According to r2SCAN+rVV10, the Re_2 cluster on the clean wurtzite ZnO(10-10) surface (lowest flat-lying form) has a closest Re···Re contact within the cluster of 2.16 Å, a distance to the nearest surface O atom of 2.05 Å, a qB(cluster) of 0.56 e, a net Hirshfeld spin moment of the cluster of 0.0 Bohr magnetons and an E_adh, frozen free-cluster reference (positive = bound) of 4.83 eV.